crystal  space group  case  method  remark  result
Ni<sub>4</sub>Al  -  film, in (001) orientation,, thickness ~7 Å, Mo replacing the outermost Al atoms  PBEsol  -  mean NN distance 2.438 Å; thickness t measured between outermost atomic centres 5.286 Å; nearest-neighbour separation between a substitutional atom and the host film 2.438 Å
Sc<sub>2</sub>Ag<sub>3</sub>  I4/mmm, no. 139  (110) facet, t<sub>film</sub> = 4.9 Å  r²SCAN  -  mean NN distance 2.797 Å; slab thickness between the outermost nuclei 2.511 Å; minimum interatomic distance 2.782 Å
Ca<sub>2</sub>ZnN<sub>2</sub>  I4/mmm, no. 139  (100) facet, t<sub>film</sub> = 7.1 Å  r²SCAN  -  mean NN distance 1.991 Å; slab thickness between the outermost nuclei 5.409 Å; minimum interatomic distance 1.807 Å
FeCo<sub>3</sub>Ni<sub>8</sub>  P-31m, no. 162  (10-10) facet, t<sub>film</sub> = 7.4 Å  PBEsol  -  mean NN distance 2.375 Å; slab thickness between the outermost nuclei 6.009 Å; minimum interatomic distance 2.333 Å
Ti<sub>4</sub>SnTe<sub>8</sub>  F-43m, no. 216  (001) facet, t<sub>film</sub> = 11.2 Å  PBEsol  -  mean NN distance 2.726 Å; slab thickness between the outermost nuclei 8.987 Å; minimum interatomic distance 2.621 Å
Ca<sub>3</sub>Zn  Pnma, no. 62  (010) facet, t<sub>film</sub> = 9.9 Å  r²SCAN  -  mean NN distance 3.057 Å; slab thickness between the outermost nuclei 8.495 Å; minimum interatomic distance 3.027 Å
CrAl<sub>2</sub>  I4<sub>1</sub>/amd, no. 141  (001) facet, t<sub>film</sub> = 17.3 Å  r²SCAN  -  mean NN distance 2.696 Å; slab thickness between the outermost nuclei 16.01 Å; minimum interatomic distance 2.665 Å
Au<sub>6</sub>Cu<sub>5</sub>In  P2/m, no. 10  (001) facet, t<sub>film</sub> = 6.6 Å  r²SCAN  -  mean NN distance 2.675 Å; slab thickness between the outermost nuclei 4.603 Å; minimum interatomic distance 2.646 Å
Ti<sub>5</sub>O<sub>2</sub>  C2/c, no. 15  (001) facet, t<sub>film</sub> = 5.4 Å  r²SCAN  -  mean NN distance 2.009 Å; slab thickness between the outermost nuclei 3.499 Å; minimum interatomic distance 1.925 Å
Ta<sub>5</sub>Ru  -  film, in (010) orientation,, ~14 Å slab cut parallel to {110} of the cubic parent structure, with Nb occupying the outermost Ta sites  PBEsol  -  mean NN distance 2.723 Å; thickness t measured between outermost atomic centres 11.29 Å; nearest-neighbour separation between a substitutional atom and the host film 2.660 Å
ordered In<sub>0.75</sub>Al<sub>0.25</sub>Sb  C2/m, no. 12  (100) facet, t<sub>film</sub> = 7.0 Å  PBEsol  -  mean NN distance 2.848 Å; slab thickness between the outermost nuclei 4.411 Å; minimum interatomic distance 2.727 Å
ZrAsS  Immm, no. 71  (100) facet, t<sub>film</sub> = 7.2 Å  r²SCAN  -  mean NN distance 2.518 Å; slab thickness between the outermost nuclei 5.870 Å; minimum interatomic distance 2.373 Å
TaNiGa  -  film, in (110) orientation,, thickness ~12 Å, Al replacing the outermost Ga atoms  PBEsol  -  mean NN distance 2.475 Å; thickness t measured between outermost atomic centres 10.40 Å; nearest-neighbour separation between a substitutional atom and the host film 2.461 Å
HfZr<sub>2</sub>Pt<sub>3</sub>Al<sub>3</sub>  Amm2, no. 38  -  r²SCAN  doubtful: the cells may differ in a second way, such as a distortion that only some of them made, so their differences needn't come from the stated change  mean NN distance 2.664 Å; a-axis lattice constant 3.987 Å; b 11.67 Å; lattice parameter c 6.798 Å; average nearest-neighbor distance around Hf (CN = 11) 2.985 Å
TiW3  Fm-3m  (110) surface, 8.9 Å film  r²SCAN  -  mean NN distance 2.670 Å; slab thickness between the outermost nuclei 6.789 Å; minimum interatomic distance 2.621 Å
GaAl<sub>2</sub>PSb<sub>2</sub>  Cm, no. 8  (010) facet, t<sub>film</sub> = 4.2 Å  HSE06  -  mean NN distance 2.409 Å; slab thickness between the outermost nuclei 2.908 Å; minimum interatomic distance 2.291 Å
La6AlSb2  P-62m  (10-10) surface, 22.0 Å film  r²SCAN  -  mean NN distance 3.217 Å; slab thickness between the outermost nuclei 20.53 Å; minimum interatomic distance 3.101 Å
Hf<sub>2</sub>ZrIrAu<sub>2</sub>Al<sub>3</sub>  Amm2, no. 38  (010) facet, t<sub>film</sub> = 5.8 Å  r²SCAN  -  mean NN distance 2.577 Å; slab thickness between the outermost nuclei 4.437 Å; minimum interatomic distance 2.513 Å
ordered In<sub>0.5</sub>Ga<sub>0.5</sub>P<sub>0.5</sub>Sb<sub>0.5</sub>  Cm, no. 8  (010) facet, t<sub>film</sub> = 8.5 Å  r²SCAN  -  mean NN distance 2.477 Å; slab thickness between the outermost nuclei 7.562 Å; minimum interatomic distance 2.324 Å
TaPt<sub>2</sub>Pd  Pmmn, no. 59  (001) facet, t<sub>film</sub> = 14.5 Å  r²SCAN  -  mean NN distance 2.713 Å; slab thickness between the outermost nuclei 12.75 Å; minimum interatomic distance 2.661 Å
Zr<sub>3</sub>NO  R-3, no. 148  (0001) facet, t<sub>film</sub> = 20.8 Å  r²SCAN  -  mean NN distance 2.213 Å; slab thickness between the outermost nuclei 20.13 Å; minimum interatomic distance 2.079 Å
CrP<sub>2</sub>  C2/m, no. 12  (100) facet, t<sub>film</sub> = 3.5 Å  r²SCAN  -  mean NN distance 2.273 Å; slab thickness between the outermost nuclei 1.812 Å; minimum interatomic distance 2.264 Å
La<sub>3</sub>ZnIn<sub>2</sub>  P4/mmm, no. 123  (110) facet, t<sub>film</sub> = 10.6 Å  r²SCAN  -  mean NN distance 3.275 Å; slab thickness between the outermost nuclei 8.417 Å; minimum interatomic distance 3.121 Å
Sr<sub>2</sub>Cu<sub>2</sub>ZnO<sub>2</sub>Se<sub>2</sub>  I4/mmm, no. 139  (100) facet, t<sub>film</sub> = 8.1 Å  HSE06  -  mean NN distance 2.299 Å; slab thickness between the outermost nuclei 6.641 Å; minimum interatomic distance 2.010 Å
CePdP  P6<sub>3</sub>/mmc, no. 194  (11-20) facet, t<sub>film</sub> = 6.2 Å  PBEsol  -  mean NN distance 2.565 Å; slab thickness between the outermost nuclei 4.350 Å; minimum interatomic distance 2.374 Å
SrZrO<sub>3</sub>  C2/c, no. 15  (001) facet, t<sub>film</sub> = 11.1 Å  HSE06  -  mean NN distance 2.071 Å; slab thickness between the outermost nuclei 10.31 Å; minimum interatomic distance 1.915 Å
KLi2LuSb2  P-3m1  (11-20) surface, 11.5 Å film  HSE06  -  mean NN distance 2.876 Å; slab thickness between the outermost nuclei 9.913 Å; minimum interatomic distance 2.667 Å
CuAuSn  F-43m  (110) surface, 6.4 Å film  r²SCAN  -  mean NN distance 2.599 Å; slab thickness between the outermost nuclei 4.336 Å; minimum interatomic distance 2.580 Å
Mg<sub>2</sub>Pb<sub>3</sub>S<sub>4</sub>Se  R-3m, no. 166  (11-20) facet, t<sub>film</sub> = 6.0 Å  HSE06  -  mean NN distance 2.591 Å; slab thickness between the outermost nuclei 4.851 Å; minimum interatomic distance 2.384 Å
IrRhZnSn  F-43m, no. 216  (110) facet, t<sub>film</sub> = 6.6 Å  r²SCAN  -  mean NN distance 2.635 Å; slab thickness between the outermost nuclei 4.714 Å; minimum interatomic distance 2.573 Å
AgSbTe2  C2/m  (010) surface, 8.6 Å film  r²SCAN  -  mean NN distance 2.796 Å; slab thickness between the outermost nuclei 6.798 Å; minimum interatomic distance 2.782 Å
ZnSnAsSb  Cc, no. 9  (010) facet, t<sub>film</sub> = 8.6 Å  HSE06  -  mean NN distance 2.555 Å; slab thickness between the outermost nuclei 7.058 Å; minimum interatomic distance 2.444 Å